crystal & theory & remark & thermochemical onset at 0 K [eV] \\
\hline
dissociative attachment process e + IrF$_2$(NH$_2$) → F⁻ + IrF(NH$_2$) in the gas phase & r2SCAN-D4//ωB97X-D3(BJ) & not checked against measurements; a ground state's spin is unsure & 0.62 \\
H-atom loss on electron ionization of gaseous MgH$_2$ (products: MgH⁺ + H + 2 e⁻) & r2SCAN-D4//ωB97X-D3(BJ) & not checked against measurements & 9.93 \\
gas-phase ion-pair dissociation e⁻ + SiHFBr → SiFBr⁺ + H⁻ + e⁻ & CCSD(T)//ωB97X-D3(BJ) & not checked against measurements & 11.03 \\
dissociative electron capture by gaseous Zn(SiCl$_3$)Cl to give Zn(SiCl$_3$)⁻ and atomic chlorine & B2GP-PLYP-D3(BJ)//ωB97X-D3(BJ) & not checked against measurements & 2.03 \\
the gas-phase dissociative electron attachment e⁻ + FeF → Fe⁻ + F & r2SCAN-D4//ωB97X-D3(BJ) & not checked against measurements; a ground state's spin is unsure & 4.59 \\
gas-phase dissociative ionization e⁻ + SnHMe → SnMe + H⁺ + 2 e⁻ & r2SCAN-D4//ωB97X-D3(BJ) & not checked against measurements & 16.14 \\
gas-phase dissociative electron attachment e⁻ + GaMe(OiPr) → Ga(OiPr) + CH3⁻ & ωB97M-V//ωB97X-D3(BJ) & not checked against measurements & 0.79 \\
gas-phase dissociative electron attachment e⁻ + SiEtCl3 → SiCl3 + C2H5⁻ & CCSD(T)//ωB97X-D3(BJ) & not checked against measurements & 4.13 \\
gas-phase dissociative electron attachment e⁻ + AlMe2(iBu) → AlMe2 + iBu⁻ & ωB97M-V//ωB97X-D3(BJ) & not checked against measurements & 3.40 \\
gas-phase ion-pair dissociation e⁻ + PbOF$_2$ → PbOF⁺ + F⁻ + e⁻ & B2GP-PLYP-D3(BJ)//ωB97X-D3(BJ) & not checked against measurements; a ground state's spin is unsure & 8.73 \\
dissociative attachment process e + BH(NH$_3$) → H⁻ + B(NH$_3$) in the gas phase & PBE0-D3(BJ)//ωB97X-D3(BJ) & not checked against measurements; a ground state's spin is unsure & 2.88 \\
gas-phase dissociative electron attachment e⁻ + SnMe3I → SnMe3⁻ + I & B2GP-PLYP-D3(BJ)//ωB97X-D3(BJ) & not checked against measurements & 1.55 \\